DFT results

A (001) film of Ti2MoGe2Si4 (about 13 Å thick (on the ordered crystal's own axes), with Pt for the outermost Si) was studied in HSEsol, where its work function equals 4.85 eV.
Pt3Sn2 (001) (space group Pnma) (8.8 Å film) was studied in N12, where its work function equals 4.54 eV.
A 2D form of W2SnS4Se2 (space group Cm) (1 layer) was studied in HSE06@PBE (remark: doubtful), where its electron affinity equals 4.76 eV.
IrPd3Ge2Si2 (space group Pm) was studied in PET-OMAD-S (machine-learned potential), where its formation energy equals -0.57 eV/atom.
A neutral Te vacancy (site 2 of 8) in W2TiMoTe8 (space group P3m1) (36-atom cell) was studied in rVV10, where its density of states within about 0.4 eV of the Fermi level equals 0.430 states/eV per atom.
La3NbBi5 (space group P63/mcm) was studied in DFT (r2SCAN), where its density of states within about 0.4 eV of the Fermi level equals 0.617 states/eV per atom.
Within LAK, Ag2PdO2 (010) (space group Immm) (6.7 Å film) (remark: doubtful: it includes the strain energy of another functional's geometry) is found to have a surface energy of 0.78 J/m2.
Within DFT-PBEsol, BiAlTe3 (space group P21/m) (remark: doubtful: the gap is so narrow that the bands may be crossed or inverted) is found to have a calculated smallest direct gap of 0.151 eV.